Calculated properties

Compound; Symmetry; Case; Method; Remark; Result
Li₂TaVO₆; R3; -; HSE06; -; "theoretical minimum direct band gap 3.98 eV; theoretical fundamental gap including spin–orbit effects 3.85 eV"
ZnHfTe(0 0 1) surface; P4/nmm; slab: large; learned potential, on a structure that it relaxed and DFT didn't; -; "hydrogen adsorption energy predicted by a machine-learning interatomic potential on a structure optimised by the potential rather than by DFT -0.22 eV; sulfur adsorption energy predicted by a machine-learning interatomic potential on a structure optimised by the potential rather than by DFT 0.58 eV; E_ads(H) − E_ads(S) from an MLIP (MLIP-relaxed structure, no DFT relaxation) -0.80 eV"
Na₂ZnGeO₄; Pc; -; HSE06; -; theoretical VBM–CBM gap 4.54 eV
Pb17BiTi6O36; Cm; -; r²SCAN+rVV10; -; decomposition energy ΔEd (compound minus competing phases) 118 meV/atom
ScIr₅As; P4/mmm; -; r2SCAN; -; "modulus of elasticity in shear 114 GPa; E-modulus 298 GPa"
Ag4PbMg13In2Te20; I-4; (111) surface; r²SCAN+rVV10; may be polar; surface formation energy 0.51 J/m²
LaOF; Pnma; -; r2SCAN; -; bulk modulus B 117 GPa
KTmZrSe4; P-1; -; r²SCAN+rVV10; -; cell volume per atom 30.2 Å^3/atom
Fr3SbTe3; Pnma; -; HSE06; -; theoretical VBM–CBM gap 2.23 eV
La₁₂CoNi₉Ir₂Al₁₂; Pm; -; r²SCAN+rVV10; -; formation energy per atom -0.54 eV atom⁻¹
Ra₃ZnTe₄; Pnma; -; r²SCAN+rVV10; -; bulk modulus B 30 GPa
KNb₁₃O₃₃; P1; -; HSE06; -; theoretical minimum direct band gap 3.68 eV
LaHg₂Ga₃; Cmcm; -; r2SCAN; -; net spin moment 0.00 μB/atom
Co3Al2Si3O12; Ia-3d; -; r²SCAN+U; -; bulk modulus B 187 GPa
ZrCu₂Cd; Fm-3m; -; r2SCAN; -; "modulus of elasticity in shear 58 GPa; E-modulus 151 GPa"
Ti₂Nb₅Ga₃Al₂₀(0 1 0) surface; Cmmm; slab: large; RPBE; -; "RPBE adsorption energy of H -0.02 eV; RPBE adsorption energy of N -1.05 eV; RPBE adsorption energy difference E_ads(H) − E_ads(N) 1.03 eV"
Cu₁₅TaNb₄S₂₀; R3m; Zr at the Nb position; r²SCAN, against HSE06's band edges; -; "acceptor level above the VBM 0.16 eV; depth ΔE of the deepest defect level from the closer of Ec and Ev 0.16 eV; photon energy at the acceptor emission maximum 2.48 eV; classical carrier capture barrier ΔEb 63.48 eV"
AlZrF₇; P2₁/c; -; r2SCAN; -; net spin moment 0.00 μB/atom
Ba₈Ti₆O₁₉(O₂); Pm; -; r²SCAN+U+rVV10; -; net spin moment 0.00 μB/atom
Tl₂Mg₂S₃; R-3m; -; r2SCAN; -; "modulus of elasticity in shear 14 GPa; E-modulus 34 GPa"
CoVO₄; Cmcm; -; r²SCAN+U; -; "D_calc 4.52 g cm⁻³; decomposition energy ΔEd (compound minus competing phases) 39 meV/atom"
BaMo₂O₅; P2/m; -; r2SCAN; the magnetic order is undecided; "maximum local magnetic moment 0.32 μB; μ_0M_s 0.00 T; absolute value of the spin polarization at EF 0.00 %; magnetic energy difference ΔE = E_other − EFM (lowest-energy other order) -2 meV per magnetic atom"
LiBaP; P4/nmm; -; HSE06; -; formation energy per atom -1.05 eV atom⁻¹
Ni₁₀Pd₅In₅N₃(0 0 1) surface; P4/mmm; no spin; r2SCAN; -; surface formation energy 1.27 J/m²
Na₂LiAgP₂O₇; C222₁; -; HSE06; -; theoretical minimum direct band gap 4.99 eV
Rb2Y3BO4N2; R-3m; -; DD-r²SCANH with spin-orbit coupling; -; bandgap difference (lowest direct − fundamental, DD-r2SCANH) 0.28 eV
YOsIr; Imma; -; r2SCAN; -; "D_calc 14.57 g cm⁻³; decomposition energy ΔEd (compound minus competing phases) 22 meV/atom; cohesive energy (E_coh) 7.04 eV atom⁻¹; N(EF) 0.85 per eV per atom"
CoScCrO₄(1 1 0) surface; Imma; -; r2SCAN; -; surface formation energy 1.34 J/m²
Nb₄Fe₅Ni₂Si(1 0 -1) surface; C2/m; -; r2SCAN; -; surface formation energy 2.68 J/m²
Os₂VGa(2 2 1) surface; Fm-3m; -; r2SCAN; -; surface formation energy 2.94 J/m²
HfV₁₁O₁₈; P1; -; r2SCAN; -; "D_calc 5.57 g cm⁻³; decomposition energy ΔEd (compound minus competing phases) 10 meV/atom; cohesive energy (E_coh) 6.36 eV atom⁻¹; N(EF) 0.08 per eV per atom"
Cu₂InAlSe₂S₂(1 0 -1) surface; P1; -; r2SCAN; -; surface formation energy 0.50 J/m²